DFT results

PBE gives ordered Na0.25Li0.75Cl [Pm-3m] a formation energy per atom of -1.82 eV/atom.

r2SCAN predicts that Cs2PtO2 [Immm] has a modulus of rigidity (G) of 26 GPa and a tensile modulus of 69 GPa.